Compound, Symmetry, Theory, Remark, "Computed direct–fundamental quasiparticle gap difference (G₀W₀, electron–hole interaction neglected) [eV]"
Na₅NdO₄, Immm, G0W0@r2SCAN, 4f levels left out, 0.03
Sr₅O₄Te, Cmcm, G0W0@r2SCAN, -, 0.04